DFT results

With r²SCAN, we obtain for Pd2Bi (Cmc21) a V/N of 19.0 A^3/atom.